According to TM, Mo2Ti3HfC4N2 (C2) (remark: doubtful: the cell and its end members may not have kept one structure) has a Hf2MoC2N–Ti2MoC2N mixing energy (Imm2 endmembers as reference) of 6.299 meV per atom.